{"formula": "bond scission of adsorbed C2H4 that gives CH2CH* and H* on molybdenum (111)", "xc": "harmonic transition-state theory on r2SCAN+rVV10//rev-vdW-DF2", "remark": "the same calculation in rev-vdW-DF2 missed its lab check on barriers", "base-10 logarithm of the forward reaction rate constant in s⁻¹ at 200 °C": 6.2, "base-10 logarithm of the forward reaction rate constant in s⁻¹ at 300 °C": 7.4, "base-10 logarithm of the forward reaction rate constant in s⁻¹ at 400 °C": 8.2, "base-10 logarithm of the per-site reverse rate constant in s⁻¹ at 300 °C and unit coverages": 5.3, "log10 of the reactive sticking probability at 300 °C": 0.0}
{"formula": "reaction Ru(Me-amd)2* + H* → Ru(Me-amd)* + HMe-amd* on Ru(10-11)", "case": "HMe-amd: N,N'-dimethylacetamidine, Me-amd: N,N'-dimethylacetamidinate", "xc": "harmonic transition-state theory on RPBE//rev-vdW-DF2", "remark": "the saddle is only one stage's, and another may be higher; DFT didn't follow the whole path", "log10 of the forward rate constant in s⁻¹ at 200 °C, per site at unit coverages": -9.3, "log10 of the forward rate constant in s⁻¹ at 300 °C, per site at unit coverages": -5.1, "log10 of the forward rate constant in s⁻¹ at 400 °C, per site at unit coverages": -2.2, "base-10 logarithm of the per-site reverse rate constant in s⁻¹ at 300 °C and unit coverages": -2.7}